Simulation summary

formula	system	functional	remark	result
gaseous [W(NH2)5]2	-	PBE0-D3(BJ)	a ground state's spin is unsure	singlet → triplet spin-state energy ΔE -0.2 kJ mol⁻¹
gaseous Mo(N(CH3)2)3Cl	-	PW6B95-D3(BJ)//ωB97X-D3(BJ)	-	S–T gap (E$_{triplet}$ − E$_{singlet}$) 16.7 kJ mol⁻¹
gaseous MoHCp(CO)2	-	PBE0-D3(BJ)//ωB97X-D3(BJ)	-	S–T gap (E$_{triplet}$ − E$_{singlet}$) 18.6 kJ mol⁻¹
gaseous RuHCl3	-	PBE0-D3(BJ)//ωB97X-D3(BJ)	a ground state's spin is unsure	S–T gap (E$_{triplet}$ − E$_{singlet}$) -4.0 kJ mol⁻¹
gaseous Ru(CO)3	-	PBE0-D3(BJ)//ωB97X-D3(BJ)	-	S–T gap (E$_{triplet}$ − E$_{singlet}$) 30.8 kJ mol⁻¹
gaseous HfEt2	-	r2SCAN-D4//PBE0-D3(BJ)	-	singlet → triplet spin-state energy ΔE 26.3 kJ mol⁻¹
gaseous RuH(CH3)(tmm)(CO)2	tmm: trimethylenemethane	r2SCAN-D4//ωB97X-D3(BJ)	a species has a lower, rearranged form	S–T gap (E$_{triplet}$ − E$_{singlet}$) 5.7 kJ mol⁻¹
gaseous Zr(OH)2	-	PBE0-D3(BJ)	a ground state's spin is unsure	singlet → triplet spin-state energy ΔE -7.1 kJ mol⁻¹
gaseous Ni(thd)2	thd: 2,2,6,6-tetramethyl-3,5-heptanedionato	r2SCAN-D4//PBE0-D3(BJ)	a ground state's spin is unsure	singlet → triplet spin-state energy ΔE 28.2 kJ mol⁻¹
gaseous Rh(acac)(CO)	acac: acetylacetonate	PW6B95-D3(BJ)//ωB97X-D3(BJ)	-	S–T gap (E$_{triplet}$ − E$_{singlet}$) 41.9 kJ mol⁻¹
gaseous Ni(dmamp)2	dmamp: 1-dimethylamino-2-methyl-2-propoxo	ωB97M-V//PBE0-D3(BJ)	a ground state's spin is unsure	singlet → triplet spin-state energy ΔE 19.2 kJ mol⁻¹
gaseous Ni(tfac)2	tfac: trifluoroacetylacetonato	ωB97M-V//PBE0-D3(BJ)	spin-contaminated; a ground state's spin is unsure	singlet → triplet spin-state energy ΔE 1.7 kJ mol⁻¹
gaseous Ni(triaz)2	triaz: 1,3-diisopropyltriazenido	r2SCAN-D4//PBE0-D3(BJ)	a ground state's spin is unsure; the program warned about an electronic state	singlet → triplet spin-state energy ΔE 29.1 kJ mol⁻¹
gaseous LaF	-	PBE0-D3(BJ)	-	singlet → triplet spin-state energy ΔE 1.7 kJ mol⁻¹
gaseous HfBr2	-	ωB97M(2)//PBE0-D3(BJ)	-	singlet → triplet spin-state energy ΔE 36.5 kJ mol⁻¹
gaseous [V(NH2)4]2	-	r2SCAN-D4//PBE0-D3(BJ)	a ground state's spin is unsure	singlet → triplet spin-state energy ΔE 1.0 kJ mol⁻¹
gaseous Ni(SiH2Cl)(tmeda)Cl	tmeda: tetramethylethylenediamine	PW6B95-D3(BJ)//ωB97X-D3(BJ)	-	S–T gap (E$_{triplet}$ − E$_{singlet}$) 15.7 kJ mol⁻¹
gaseous Mo(CH2SiH2CH2SiH2N(CH3)2)(N(CH3)2)3	-	r2SCAN-D4//ωB97X-D3(BJ)	-	S–T gap (E$_{triplet}$ − E$_{singlet}$) 0.4 kJ mol⁻¹
gaseous [Mo(OMe)5]2	-	ωB97M(2)//PBE0-D3(BJ)	a ground state's spin is unsure	singlet → triplet spin-state energy ΔE 0.1 kJ mol⁻¹
gaseous Ru(dmp)2	dmp: 3-dimethylaminopropyl	PBE0-D3(BJ)	-	singlet → triplet spin-state energy ΔE 34.0 kJ mol⁻¹
gaseous Mo(OtBu)4	-	ωB97M-V//PBE0-D3(BJ)	a ground state's spin is unsure	singlet → triplet spin-state energy ΔE 3.7 kJ mol⁻¹
gaseous [VEt4]2	-	r2SCAN-D4//PBE0-D3(BJ)	a ground state's spin is unsure; a species has a lower, rearranged form	singlet → triplet spin-state energy ΔE 0.1 kJ mol⁻¹
gaseous PtO(CH3)2(cod)	cod: 1,5-cyclooctadiene	PBE0-D3(BJ)//ωB97X-D3(BJ)	a species has a lower, rearranged form	S–T gap (E$_{triplet}$ − E$_{singlet}$) 34.0 kJ mol⁻¹
gaseous Zr(NMe2)2	-	ωB97M-V//PBE0-D3(BJ)	spin-contaminated; a ground state's spin is unsure	singlet → triplet spin-state energy ΔE 14.1 kJ mol⁻¹